Simulation summary

Compound  Symmetry  Case  Method  Result
Li5AsSe4Br2  Amm2  (010) surface  r2SCAN+rVV10  ionization energy 6.24 eV
MgSnP2  I-42d  -  G0W0 with spin-orbit coupling  calculated band gap 2.28 eV
B2 FeCo  Pm-3m  (211) surface  r2SCAN  work function 4.22 eV
Li2Sn2Se3  R-3m  -  r2SCAN+rVV10  bulk modulus 47 GPa